Simulation summary

We ran r2SCAN+rVV10 on a surface Ti atom (bonded to 5 N, and to Si of the adsorbate; 0.1 Å below the adsorbate-free surface's top heavy atom) beside reacted Si(nPr)Cl3 (split into C3H7Cl2Si (on Ti) and Cl (on Ti)) on clean (100)-oriented TiN surface (adsorbate coverage of 0.86 per nm²) (remark: other products may be lower) and found that its length of the shortest titanium–nitrogen bond is 2.09 angstrom, its maximum Ti–N bond length is 2.15 angstrom and its Ti–Si bond length to the adsorbate is 2.60 angstrom. When ZrO2 in the monoclinic P21/c phase (epitaxially strained to the (111) plane of the polar phase at +2% biaxial strain, in its own lowest-energy orientation) is calculated with DFT-LDA (remark: not checked against measurements), the energy above the polar Pca2_1 film is -15.9 meV per formula unit. When an O atom (bonded to 1 In, 1 Ga and 1 Zn; 1.74 Å from the defect) at interstitial H (charge +1; as a hydroxyl; nearest metals Ga at 2.4 Å, In at 2.4 Å, In at 2.7 Å, Zn at 2.8 Å and Zn at 3.0 Å) in amorphous In-Ga-Zn oxide (In:Ga:Zn = 2:1:2) is calculated with r²SCAN (remark: such values missed their lab check; a learned potential made the glass), the ¹⁷O quadrupolar coupling constant C_Q is -4.33 MHz and the EFG asymmetry parameter η is 0.76. When Zn at the Σ11 (113)[1-10] symmetric tilt grain boundary in fcc Cu (substituting for Cu, 1.18 solute atoms per nm²) is calculated with r²SCAN, the nearest-neighbor Zn-Cu distance (shortest) is 2.54 angstrom, the Bader charge of the Zn solute is 0.25 e and the expansion normal to the boundary relative to the clean boundary is 0.02 angstrom. We ran B2GP-PLYP-D3(BJ)//ωB97X-D3(BJ) on the gas-phase dissociative ionization e⁻ + BMe(OH2) → BMe + H2O⁺ + 2 e⁻ (remark: not checked against measurements) and found that its Eth (thermochemical, 0 K) is 12.67 eV. We ran DFT-LDA on polar orthorhombic HfO2 (space group 29) with cation-site Ba at 3.12% and compensating O vacancies on 1.56% of the O sublattice ((111) epitaxial film, biaxial strain of +1%, alloy modelled by one Hf31BaO63 SQS, spatially uniform switching by oxygen transit through the metal planes, via Pbcm) (remark: the same calculation in r2SCAN+rVV10 missed its lab check; real films switch at far lower fields) and found that its forward intrinsic coercive field (maximum-slope estimate from the switching path) is 21.3 MV/cm and its intrinsic coercive field from the maximum slope of the switching path, backward is 19.1 MV/cm. When H interstitial (H_i) near the interface, nitrided SiO2 on 4H-SiC polar faces (1.5 Å into the amorphous SiO2 from interface 1, the Si face, (0001), of 4H-SiC against nitrided SiO2, bonded to 1 C at charge +2, bonded to 1 C at charge -1) is calculated with HSE (remark: one site in one model), the net spin polarization N↑ − N↓ in charge state -1 is 0.00 Bohr magnetons, the shortest bond length of the H atom, to C, charge state -1 is 1.097 angstrom and the IAO charge of the H atom, charge state -1 is 0.21 e. When a Ga atom (bonded to 4 O; 3.93 Å from the defect) at an O vacancy holding one H (charge -1; as H on metal; the missing O was bonded to 1 In, 1 Ga and 1 Zn; nearest metals Ga at 1.8 Å, Zn at 1.9 Å, In at 2.6 Å, Ga at 2.8 Å and Ga at 3.4 Å) in a-InGaZnO4 (low density, 5.53 g/cc) is calculated with LAK on r2SCAN geometries (remark: such values missed their lab check; a learned potential made the glass; metals trap two of the electrons, and in HSE06 such forms are almost never as stable as charge +1), the C_Q(⁷¹Ga) is 17.7 MHz. When GaN in the NaCl (B1) structure containing 4.17% lithium and 8.33% zirconium on the metal sites (stress-free, Ga42Zr4Li2N48 SQS supercell, one configuration) is calculated with r2SCAN+rVV10, the effective CN of Ga is 5.8, the mean bond length at Ga sites is 2.109 angstrom, the effective CN of Li is 5.9, the mean bond length at Li sites is 2.232 angstrom, the effective CN of Zr is 5.9 and the mean bond length at Zr sites is 2.178 angstrom. We ran RPBE//r2SCAN+rVV10 on the removal of one surface atom as RuF5(g) on F adsorbed on clean RuAl(110), coverage 12.0 nm⁻² (1.00 nm² surface cell) (remark: not checked against measurements; a rebuilt layer, which a real surface needn't reach; an upper bound; r2SCAN+rVV10's magnetism here may be an artefact) and found that its removal energy of the most easily removed site found, with surface species providing any ligands is 11.94 eV. We ran RPBE//rev-vdW-DF2 on the reaction H2* → 2 H* on Al/Sc-terminated Al3Sc(111) precovered with 13.8 Al per nm² (surface cell area 1.16 nm²) (remark: not checked against measurements) and found that its reaction energy with each species adsorbed separately is 0.35 eV. When Ru on the Hf site (RuHf) in monoclinic hafnia (charge 0, spin 1, about C1 symmetry, nucleus: O with 1 Ru at 1.92 Å and 2 Hf at 2.07 to 2.16 Å, 1.92 Å from the atom with the most spin) is calculated with HSE, the isotropic part of the ¹⁷O hyperfine tensor is -3.84 MHz, the oxygen-17 anisotropic hyperfine constant b, defined by A∥ = a + 2b is -6.32 MHz, the electric quadrupole interaction constant eQV_zz/h of O-17 is -4.62 MHz, the EFG asymmetry parameter η is 0.40, the spin-up minus spin-down electron count in the atom's Voronoi cell is 0.101 electrons and the s-projected spin magnetization within the atom's PAW sphere is 0.001 electrons. When the surface reaction Al(C2H5)(ads) + H(ads) → Al(ads) + C2H6(ads) on Al/Co-terminated CoAl(110) is calculated with rev-vdW-DF2 (remark: this method puts whole depositions too far uphill), the reaction energy with each species adsorbed separately is 0.86 eV. We ran RPBE//r2SCAN+rVV10 on the reaction C2H4(g) → C2H4* (addition to dangling bonds; one C atom bonds to each site) at two neighbouring rebonded atoms at a step's foot (bare Si and bare Si) on otherwise H-covered Si(001)-2×1 with rebonded SB steps (4.73 nm² cell) (remark: not checked against measurements) and found that its energy of the product relative to the separated reactants is -2.08 eV. We ran B3LYP-D4/C-PCM on the first transition state in the aqueous cleavage of the Si-O bond of Si(CH(CH3)2)(OH)2-OSiH3 (a cluster model of a low-k film or a silane's monolayer) by acid hydrolysis with H3O⁺ (3 further explicit waters, etchant at 1 mol/L, associative path; at this point: Si-O forms and 2 H transfers) and found that its silicon–oxygen separation along the bond to the leaving group is 1.819 angstrom, its absolute value of the imaginary frequency is 418 cm-1, its Si···O distance for the bond being formed is 2.044 angstrom and its bond angle between the attacking and departing groups is 171 °. We ran rev-vdW-DF2//r2SCAN+rVV10 on the reaction [C2H3O2]* + WF6 → F* + [C2H3O2]WF5 at a full inhibitor layer of acetic acid (bound by AcOH + OH* → C2H3O2* + H2O; 3.4 per nm²) on non-crystalline SiO2 with 4.1 surface OH groups per square nanometer (1.45 nm² supercell) (remark: not checked against measurements; an unconfirmed saddle; one patch of a glass that a learned potential made; the slab has a lower form) and found that its ETS relative to the separated reactants is 1.16 eV and its transition-state energy relative to the adsorbed state is 1.48 eV. When an extra Ga atom in amorphous In2O3 (charge +3, Fermi level at mid-gap, mean over cells' lowest sites) is calculated with r²SCAN (remark: not checked against measurements; a learned potential made the glass), the solution energy with respect to elemental bulk Ga is -4.49 eV and the insertion energy relative to an isolated Ga atom is -7.33 eV. When the reaction O-H* + MoOCl4 → O-MoOCl3* + HCl on NH2/OH/NH-terminated amorphous Si2N2O (1.7, 3.4 and 3.4 groups/nm², respectively) (1.18 nm² supercell) is calculated with r2SCAN+rVV10 (remark: not checked against measurements; its edge-sharing tetrahedra may be unusually reactive; one patch of a glass that a learned potential made; the slab has a lower form), the E(separated products) − E(separated reactants) is -0.47 eV. When a Hf atom (bonded to 8 O at 2.06 to 2.30 Å; 5.7 Å into the amorphous HfO2 from the interface) in a stack of monolayer WS2 capped with amorphous HfO2 is calculated with PBEsol ΔSCF on HSE06+D3(BJ) geometries (remark: atoms' shifts narrowly missed their lab check; one small model of the interface; the frozen core made Hf's shifts 21% too large in test molecules), the Hf 4f core-electron binding energy shift (ΔCEBE), with the a-HfO2 interior average set to zero is 0.05 eV, the initial-state contribution to the Hf 4f core-level shift relative to the mean line inside the amorphous HfO2 is 0.07 eV and the screening contribution to the Hf 4f binding energy shift relative to the average in the amorphous HfO2 interior is -0.02 eV. We ran harmonic transition-state theory on r2SCAN+rVV10//rev-vdW-DF2 on dissociation of adsorbed SiI2OH into SiIOH* and I* on Si-terminated Mo3Si(110) (remark: the same calculation in rev-vdW-DF2 missed its lab check on barriers) and found that its base-10 logarithm of the forward reaction rate constant in s⁻¹ at 200 °C is 10.7, its base-10 logarithm of the forward reaction rate constant in s⁻¹ at 300 °C is 11.0, its base-10 logarithm of the forward reaction rate constant in s⁻¹ at 400 °C is 11.2 and its log10 kb (s⁻¹ per site, unit coverages) at 300 °C is 11.5. We ran rev-vdW-DF2 on AlMe3 adsorbed on bare NiSi(010), in the setting Pnma, whose b is the shortest axis (coverage 0.89 per nm², intact) (remark: not checked against measurements; may include a relaxation of the slab itself; the thin slab distorts; counts from the monomer, though the vapour can be largely dimers; the surface is metastable, as it has a lower form; at best metastable, as a reacted form is lower in r2SCAN+rVV10) and found that its adsorption energy E_ads (negative = exothermic) is -1.02 eV. When the surface reaction C2H5(ads) + O(ads) → CH3CH(ads) + OH(ads) on Mo(321) is calculated with harmonic transition-state theory on optB88-vdW//rev-vdW-DF2 (remark: the same calculation in rev-vdW-DF2 missed its lab check on barriers), the 200 °C forward rate constant per site at unit coverages, log10(k/s⁻¹) is -0.9, the 300 °C forward rate constant per site at unit coverages, log10(k/s⁻¹) is 1.4, the 400 °C forward rate constant per site at unit coverages, log10(k/s⁻¹) is 3.0 and the log10 kb (s⁻¹ per site, unit coverages) at 300 °C is 7.9. When La-doped m-ZrO2 (P21/c, 6.25% cation substitution, charge-compensating vacancies at 1.56% of O sites, dopants sequentially filling neighboring cation planes normal to the polar-phase b axis) (Zr30La2O63 supercell, zero stress) is calculated with HSE06 on r2SCAN+rVV10 geometries (remark: not checked against measurements), the relative energy (polar Pca2_1 phase = 0) is -36.8 meV per formula unit. When a Ga atom (bonded to 5 O at 1.86 to 2.20 Å) in amorphous Ga-Zn mixed oxide with a molar Ga-to-Zn ratio of 2:1 (undefected host, quenched structure no. 1) is calculated with HSE06 on r2SCAN geometries (remark: such values missed their lab check; a learned potential made the glass), the C_Q(⁷¹Ga) is -24.5 MHz.